First-principles data

| formula | symmetry | method | calculated electronic band gap [eV] |
|---|---|---|---|
| ScAsO4·H2O | P-1, no. 2 | r2SCAN | 5.08 |